compound & space group & system & method & average DOS within approximately ±0.2 eV of the Fermi level [states/eV per atom] \\
\hline
In2 La1 Y1 Zn2 & P-3m1, No. 164 & (11-20) surface plane, film thickness 9.3 Å & vdW-DF3-opt2 & 0.800 \\